r²SCAN predicts that Y6C2TeSe3 in C2/m has a states at Fermi level with spin-orbit coupling of 0.36 per eV per atom.

r²SCAN gives Sr4Au3Al in Pmm2 a states at the Fermi level of 0.72 per eV per atom.

r²SCAN gives MgNi₂Cu₃ in P6/mmm a reflectance (450 nm) of 57 %, a reflectance (550 nm) of 50 %, a reflectance (633 nm) of 56 % and a reflectance (650 nm) of 57 %.

r²SCAN predicts that Ca₂Rh₃Al in R-3m has an electrons per atom (filled shells, Rh 4d) of 8.6, a band centre from the Fermi level (filled shells, Rh 4d) of -2.02 eV, an electrons per atom (filled shells, Al 3p) of 2.3 and a band centre from the Fermi level (filled shells, Al 3p) of -2.80 eV.

r²SCAN gives La₂ScPt₃Si₄ in P-4m2 an electrons per atom (filled shells, Pt 5d) of 8.9, a band centre from the Fermi level (filled shells, Pt 5d) of -4.11 eV, an electrons per atom (filled shells, Si 3p) of 2.9 and a band centre from the Fermi level (filled shells, Si 3p) of -3.28 eV.

r²SCAN gives La₂Rh₃CuSn₄ in P-4m2 a density of 8.53 g/cm³.

r²SCAN predicts that Sc₂PdZn₅ in Cmcm has a volume of 16.7 Å³/atom.

r2SCAN+rVV10 predicts that Tl₃Sc₃PaS₈ in R-3m has an electron density of states mass of 2.0 m_e, an effective density of conduction states at 300 K of 7e+19 per cm³, a distance to the next conduction band of its spin of 0.04 eV, a hole mass of 17 m_e, a hole density of states mass of 11 m_e and an effective density of valence states at 300 K of 8.7e+20 per cm³.

r²SCAN predicts that NaAlSiS₄ in Cmcm has a formation energy of -1.12 eV/atom.

r²SCAN gives V6Rh12Zn in R-3 a formation energy of -0.36 eV/atom.

r2SCAN+U gives K3NpO2F5 in I41/amd an electrons per atom (filled shells, O 2p) of 4.3, a band centre from the valence band top (filled shells, O 2p) of -2.48 eV, an electrons per atom (filled shells, F 2p) of 5.6 and a band centre from the valence band top (filled shells, F 2p) of -2.38 eV.

r2SCAN+rVV10 shifted to the HSE06 gap gives C2H2AgN7O4 in P212121 an onset of direct absorption at 1 per μm of 4.07 eV, a theoretical onset above band gap of 0.00 eV, an onset of direct absorption at 10 per μm of 4.33 eV, a direct absorption at 589 nm of 0.00 per μm and an efficiency of an ideal solar cell 0.5 μm thick by direct absorption of 0.0 %.

r²SCAN gives SrNi₂Zn in R-3m an elastic constant (C11) of 170 GPa, an elastic constant (C12) of 64.7 GPa, an elastic constant (C13) of 20.7 GPa, an elastic constant (C33) of 108 GPa, an elastic constant (C44) of 13.2 GPa and an elastic constant (C14) of 2.0 GPa.

r²SCAN gives AcPdPt₂Ga₂ in P-3m1 a field gradient Vzz (Ga) of 7.54 ×10²¹ V/m², a field gradient's asymmetry (Ga) of 0.00, a quadrupole coupling size (Ga) of 31.2 MHz and a highest NQR line (Ga) of 15.6 MHz.

r²SCAN predicts that MgTe₂O₅ in Pbcn has an electron mass (along c) of 0.68 m_e, an electron mass (along b) of 1.3 m_e and an electron mass (along a) of 2.7 m_e.

r2SCAN+U+rVV10 gives Cr₃SBr₄Cl₃ in P3m1 a magnetisation of 0.41 T.